DFT results

Compound & Space group & Case & Method & Result \\
\hline
HfV & Pm-3m, No. 221 & parallel spin configuration & DFT-PBEsol & lattice constant a 3.261 Å; density 10.99 g/cm³; mean distance to the nearest neighbour 2.824 Å \\
TaRhNi4 & F-43m, No. 216 & +1% (111) biaxial strain & DFT (r2SCAN) & lattice constant a 6.613 Å; density 11.91 g/cm³; mean distance to the nearest neighbour 2.450 Å; shortest distance from Ta to its first shell of neighbours 2.727 Å; longest distance from Ta to its first shell of neighbours 2.879 Å; strain normal to the (111) plane -0.811 % \\
ThOI2 & R3m, No. 160 & - & rev-vdW-DF2 & lattice constant a 4.034 Å; lattice constant c 24.44 Å; density 7.260 g/cm³; mean distance to the nearest neighbour 2.825 Å \\
Gd3ZrO & P-4m2, No. 115 & - & DFT-PBEsol & lattice constant a 4.800 Å; lattice constant c 4.790 Å; density 8.710 g/cm³; mean distance to the nearest neighbour 2.595 Å \\
Pd2TeSeO6 & Cm, No. 8 & - & rVV10 & lattice constant a 8.128 Å; lattice constant b 7.115 Å; lattice constant c 6.468 Å; density 5.671 g/cm³; mean distance to the nearest neighbour 1.883 Å; β of the conventional cell 126.2 ° \\
B2PAs & I-42d, No. 122 & - & hybrid DFT (HSE06) & lattice constant a 4.644 Å; lattice constant c 9.273 Å; density 4.236 g/cm³; mean distance to the nearest neighbour 1.986 Å; shortest distance from P to its first shell of neighbours 1.961 Å; longest distance from P to its first shell of neighbours 1.961 Å \\
Mn2Sn & P-62m, No. 189 & spins antiparallel between neighbouring (0001) planes & DFT-PBEsol & lattice constant a 7.460 Å; lattice constant c 2.942 Å; density 8.032 g/cm³; mean distance to the nearest neighbour 2.662 Å \\
Cr2PdTe6 & P-31m & at 4 GPa & DFT-PBEsol & lattice constant a 6.549 Å; lattice constant c 5.506 Å; density 7.926 g/cm³; mean distance to the nearest neighbour 2.626 Å; shortest distance from Te to its first shell of neighbours 2.618 Å; longest distance from Te to its first shell of neighbours 2.689 Å \\